Compound; System; Functional; Remark; Isotropic ¹⁹F hyperfine coupling constant [MHz]; Anisotropic hf coupling A_aniso of ¹⁹F (A∥ = A_iso + 2A_aniso) [MHz]
m-hafnium(IV) oxide; niobium–fluorine complex (Nb_Hf–F_i), charge -1, spin 1/2, about C1 symmetry, nucleus: F with 2 Hf at 2.14 to 2.25 Å, 4 O at 2.26 to 2.46 Å and 1 Nb at 2.50 Å, part of the defect, 2.5 Å from the atom with the most spin; r2SCAN on HSE06 geometries; in a test radical the isotropic part was over 25% off the all-electron value; 10.1; 5.30